Calculated properties

We ran GGA-PBEsol on Ga substituting for Al in double perovskite Sr2AlTaO6 (Fm-3m) (1 in 4) and found that its substitutional energy is 3.22 eV.
When B on the Ga site (B_Ga) in zinc-blende gallium(III) nitride (#216) (1 of 16 replaced) is calculated with GGA-PBEsol, the substitutional energy is 0.10 eV.
When Tl on the Al site (Tl_Al) (site 2 of 3) in La2PtCu3Al4 (#115) (1 of 16 replaced) is calculated with SevenNet-0 (machine-learned potential), the substitutional energy is 0.89 eV.
We ran r2SCAN meta-GGA on Cu on the Fe site (Cu_Fe) (next to 4 Fe, 4 Ni and 4 Pt) in Fe3CoPt2Ni2 (#47) (1 of 12 replaced) and found that its substitutional energy is 0.30 eV.
When La on the Sc site (La_Sc) (site 1 of 5) in Sc12TiAl3 (#123) (1 of 24 replaced) is calculated with HSE06 hybrid DFT, the substitutional energy is 0.34 eV.
When Nb substituting for Ti (next to 3 C and 1 N) in Ti8C3N2 (C2/m) (1 in 16) is calculated with GGA-PBEsol, the substitutional energy is 0.42 eV.
We ran AM05 on Bi on the Ge site (Bi_Ge) in Ti5Ge3 (#162) (1 of 18 replaced) (remark: doubtful: it includes the strain energy of another functional's geometry) and found that its substitutional energy is 1.93 eV.
When As on the S site (As_S) in CsYbS2 (#194) (1 of 16 replaced) is calculated with r2SCAN meta-GGA (remark: doubtful), the substitutional energy is 2.65 eV.
We ran HSE06 hybrid DFT on Ag substituting for Cu in Hf3Cu2Zn3 (P-62m) (1 in 6) (remark: doubtful: it includes the strain energy of another functional's geometry) and found that its substitutional energy is 0.68 eV.
We ran SevenNet-l3i5 (machine-learned potential) on Au on the Ni site (Au_Ni) in CoNiCuAl3 (#99) (1 of 4 replaced) and found that its substitutional energy is 1.18 eV.
We ran DFT-LDA on Cu on the Hg site (Cu_Hg) in Hg2Zn5Se7 (#44) (1 of 4 replaced) (remark: doubtful: it includes the strain energy of another functional's geometry) and found that its substitutional energy is 0.43 eV.
When Pd on the Co site (Pd_Co) in Ti2CoGa (#123) (1 of 8 replaced) is calculated with DFT-LDA (remark: doubtful: it includes the strain energy of another functional's geometry), the substitutional energy is -0.09 eV.